GeSe with an amorphous structure, reaction Ge-Ge + H2O → Ge-OH + H-Ge of one molecule with one Ge-Ge bond, post-reaction, one 2.5 Å Ge–Ge bond taken as typical, attacked Ge bonded to 2 Se and 2 Ge, leaving Ge to 2 Se and 2 Ge angled at 92°, 99°, 144° from the bond | r2SCAN+rVV10 (remark: a learned potential made the glass) | distance between the attacked and leaving Ge atoms: 3.27 Å | separation between the Ge under attack and the incoming molecule's O: 1.84 Å | separation of the migrating hydrogen from the molecule-derived oxygen: 2.33 Å | distance of the transferred hydrogen atom from the leaving germanium atom: 1.55 Å